Computed values

Formula & Space group & System & Functional & Remark & Result \\
\hline
shandite Co$_3$InSnS$_2$ & - & O substituting for S (O$_{\mathrm{S}}$), in the growth regime where the defect forms most readily & r²SCAN with HSE06 band edges & - & formation energy with Fermi level in mid gap 1.14 eV \\
ordered TiGe$_{1.5}$Si$_{0.5}$(001) & No. 20 & TiGeSi termination above TiGe$_2$ & r²SCAN & - & work function 4.1 eV \\
2H-WS2 & P63/mmc & C on S's site next to Mo on W's site & r²SCAN & - & binding energy (positive if they attract) (C_S(0) + Mo_W(0) → C_S–Mo_W(0)) -0.03 eV; binding energy (positive if they attract) (C_S(-1) + Mo_W(0) → C_S–Mo_W(-1)) -0.05 eV; binding energy (positive if they attract) (C_S(-2) + Mo_W(0) → C_S–Mo_W(-2)) -0.07 eV \\
(Ba$_x$Sr$_{1-x}$)$_2$ZnWO$_6$ (x = 0.25) & No. 225 & statistically disordered mixed crystal & r²SCAN & The cell didn't keep the structure that is given, since the atoms of one kind of site moved 0.25 Å together, so its values are those of a distorted form & mixing energy -1.9 meV/atom; interaction parameter -0.051 eV per shared site; density 7.11 g/cm³; volume above Vegard's law -0.1 % \\
C$_2$H$_5$KN$_3$O$_4$PS & No. 2 & neutral P monovacancy (V$_{\mathrm{P}}$), P-rich chemical potentials & r²SCAN+rVV10 & - & unrelaxed formation energy 12.53 eV; change of net moment 1 μB \\
Li2O & Pnma & (001) surface, ending in Li over O & r²SCAN & - & surface energy 0.7 J/m2 \\
kesterite Cu$_2$BeSnSe$_4$ & - & Al substituting for Sn (Al$_{\mathrm{Sn}}$), in the growth regime where the defect forms most readily & r²SCAN with HSE06 band edges & - & formation energy with Fermi level in mid gap 0.17 eV \\
TbCo2In & No. 51 & (001) face, In-terminated, with Tb beneath & r²SCAN & - & outer atoms move out from slab middle (In) -0.06 Å \\